Calculations on the elementary step SiHF3* + * → SiF3* + H* on Ir(100) with RPBE//rev-vdW-DF2 (remark: it probably has a faster way to split; no saddle was found on the path; a reactant or product has no intact minimum) yield an Ea,app along the proposed path (gas-phase reactant as reference) of 0.10 eV.